Calculated properties

B2CS (R3m), neutral H interstitial, 28-atom cell | DFT-PBEsol | largest atomic shift in the host crystal: 0.531 angstrom
Co2 Ni1 Si6 (P-3m1), neutral interstitial cobalt (Co<sub>i</sub>), 36 atoms/cell | DFT-PBE | largest atomic shift in the host crystal: 0.104 angstrom
Hf3TaTi4Si8 (Pm), neutral Ta interstitial, 32-atom cell | DFT-PBEsol | largest atomic shift in the host crystal: 2.889 angstrom
SnGeSi2O8 (C2), neutral O vacancy (site 3 of 4), 24-atom cell | DFT-PBEsol | largest atomic shift in the host crystal: 0.483 angstrom
antifluorite K<sub>2</sub>S, neutral interstitial potassium (K<sub>i</sub>), 24 atoms/cell | DFT-PBEsol | largest atomic shift in the host crystal: 0.177 angstrom
Hf1 O8 Ti2 V1 (P2/m), neutral interstitial oxygen (O<sub>i</sub>), 24 atoms/cell | DFT-PBEsol | largest atomic shift in the host crystal: 0.808 angstrom
Co3 S4 (I4<sub>1</sub>/amd), neutral oxygen interstitial defect (O<sub>i</sub>), 28 atoms/cell | DFT-PBEsol | largest atomic shift in the host crystal: 0.170 angstrom
SnGe4SiN8 (Pm), neutral H interstitial, 28-atom cell | DFT-PBEsol | largest atomic shift in the host crystal: 0.840 angstrom
O1 P2 Si2 (Cmc2<sub>1</sub>), neutral copper interstitial defect (Cu<sub>i</sub>), 30 atoms/cell | DFT-PBE | largest atomic shift in the host crystal: 0.227 angstrom
WSeTe (P63mc), neutral Cu interstitial, 24-atom cell | rVV10 | largest atomic shift in the host crystal: 0.138 angstrom
ordered W<sub>0.875</sub>Mo<sub>0.125</sub> (C2/m), neutral hydrogen interstitial defect (H<sub>i</sub>), 32 atoms/cell | DFT (r2SCAN) | largest atomic shift in the host crystal: 0.066 angstrom
layered hexagonal AlN (P6<sub>3</sub>/mmc), neutral interstitial aluminum (Al<sub>i</sub>), 48 atoms/cell | DFT-PBEsol (remark: doubtful: the result may have an error that comes from the set-up or the analysis) | largest atomic shift in the host crystal: 2.050 angstrom
ordered Na<sub>0.5</sub>Li<sub>1.5</sub>S (Fd-3m), neutral interstitial sulfur (S<sub>i</sub>), 24 atoms/cell | DFT (r2SCAN) | largest atomic shift in the host crystal: 0.314 angstrom
C6 Pb1 Si5 (P3m1), neutral oxygen interstitial defect (O<sub>i</sub>), 36 atoms/cell | DFT-PBE | largest atomic shift in the host crystal: 0.777 angstrom
Pb2SnSe3 (P-3m1), neutral Pb interstitial, 24-atom cell | DFT-PBE | largest atomic shift in the host crystal: 2.876 angstrom
ordered Sn<sub>0.25</sub>Ge<sub>0.125</sub>Si<sub>0.625</sub> (Cm), neutral interstitial silicon (Si<sub>i</sub>), 32 atoms/cell | DFT-PBE | largest atomic shift in the host crystal: 1.923 angstrom
Mo1 Se4 Ta1 (P-6m2), neutral interstitial tantalum (Ta<sub>i</sub>), 24 atoms/cell | r²SCAN+D3(BJ) | largest atomic shift in the host crystal: 0.199 angstrom
A15 Nb<sub>3</sub>Ga, neutral hydrogen interstitial defect (H<sub>i</sub>), 32 atoms/cell | DFT (r2SCAN) | largest atomic shift in the host crystal: 0.086 angstrom
Zr2CSi (Pmc21), neutral Si interstitial, 32-atom cell | DFT-PBEsol | largest atomic shift in the host crystal: 1.847 angstrom
B1 Li3 N2 (I4<sub>1</sub>/amd), neutral lithium-site vacancy (V<sub>Li</sub>) (8-fold site), 24 atoms/cell | DFT-PBEsol | largest atomic shift in the host crystal: 1.223 angstrom
Ti3CN2 (P-3m1), neutral C interstitial, 24-atom cell | DFT-PBEsol | largest atomic shift in the host crystal: 0.599 angstrom
3R-LaCuO<sub>2</sub>, neutral interstitial copper (Cu<sub>i</sub>), 28-atom supercell, -1.5% in-plane biaxial strain, (0001)-oriented in the ordered crystal's frame | DFT-PBE | largest atomic shift in the host crystal: 0.149 angstrom
rock-salt BaSe, neutral oxygen interstitial defect (O<sub>i</sub>), 32 atoms/cell | DFT-PBEsol | largest atomic shift in the host crystal: 0.293 angstrom
magnesite (MgCO<sub>3</sub>) (R-3c), neutral interstitial carbon (C<sub>i</sub>), 30 atoms/cell | DFT-PBEsol | largest atomic shift in the host crystal: 0.668 angstrom